{"compound": "In3TiSe3S2", "space_group": "Pm", "method": "r2SCAN+rVV10", "crystallographic density D_x [g cm⁻³]": 5.39, "signed distance to the hull of all other phases (positive above) [meV/atom]": 143, "cohesive energy (E_coh) [eV atom⁻¹]": 3.82, "DOS at the Fermi level [per eV per atom]": 0.25}
{"compound": "BaCu₂SiTe₂Se₂", "space_group": "P3₁21, no. 152", "method": "r2SCAN+rVV10", "net spin moment [μB per atom]": 0.0}